MGGAC run on Heusler Co2MnGa (space group Fm-3m), -1.6% uniaxial strain along [110] finished: magnetization M = 1.10 μB per atom; vs experiment: unstrained Co2MnGa (L21, Fm-3m): saturation moment per atom = 1.01 μB (spontaneous magnetisation at 4.2 or 5 K)
r2SCAN run on Al4Mn8TiTa3 (space group Pm-3m) (remark: doubtful) finished: magnetization M = 1.15 μB per atom
r2SCAN run on Ru11Si5 (space group Pm-3m) finished: magnetization M = 0.29 μB per atom
LDA run on Fe6CoGe (space group P4/mmm) finished: magnetization M = 1.78 μB per atom
PBEsol run on Fe2Pd8Co (space group C2/m) finished: magnetization M = 0.98 μB per atom
LDA run on Pt5FeZn4 (space group P4/mmm) finished: magnetization M = 0.35 μB per atom
r2SCAN+SOC run on Al3CoNi2 (space group P3m1) finished: magnetization M = 0.29 μB per atom
PBEsol run on Mn2Mg2S3Se (space group R3m) (remark: not the ground state) finished: magnetization M = 1.25 μB per atom
r2SCAN run on copper(III) fluoride (space group C2/m) finished: magnetization M = 0.50 μB per atom
HSE03 run on CrRaS2 (space group P4/nmm), AFM, alternating (100) planes finished: magnetization M = 0.00 μB per atom
HSE06 run on CrZn2S4 (space group I-42m) finished: magnetization M = 0.29 μB per atom
LDA run on Mn2GeBr6 (space group C2/m) finished: magnetization M = 1.11 μB per atom